Computed values

* LiSnVO4 (space group Imma): PBE+U net moment 0.00 μB/atom
* ZrCr<sub>2</sub>CN<sub>2</sub> (space group I4mm), -3.6% (001) biaxial strain, out-of-plane dimension fixed: PBEsol net moment 0.51 μB/atom
* MoW<sub>2</sub>VS<sub>8</sub> (space group P3m1), 1.5 GPa: PBE+D3(BJ) net moment 0.06 μB/atom
* V<sub>2</sub>S<sub>3</sub>Se, freestanding sheet: PBEsol net moment 0.11 μB/atom
* CrCdF<sub>5</sub> (space group C2/c): PBE+U net moment 0.00 μB/atom
* BiRuSc2O6 (space group R3), on the lattice of BiRuFe2O6: LAK net moment 0.10 μB/atom
* NbVO<sub>4</sub> (space group P-42<sub>1</sub>m), biaxially strained by -0.8% in the (110) plane: PBEsol net moment 0.33 μB/atom
* NiClI, freestanding sheet, under an in-plane biaxial strain of -1%: HSE03 net moment 0.66 μB/atom